With DFT (r2SCAN), we obtain for the cubic ordered W₀.₁₂₅Mo₀.₈₇₅(321) surface in Im-3m, no. 229 a surface energy γ of 3.31 J/m^2. With DFT (r2SCAN), we obtain for the tetragonal Ru₁₁Co₅(110) surface in P4/mmm, no. 123 (remark: perhaps lowered by a distortion) a surface energy γ of 2.33 J/m^2. Calculations on the (111) surface of La3ZrO in Pm-3m with DFT (PBEsol) yield a surface energy γ of 1.12 J/m^2. Calculations on the orthorhombic AgCu₂Ca₂(061) surface in Cmmm, no. 65 with DFT (r2SCAN) yield a surface energy γ of 0.78 J/m^2.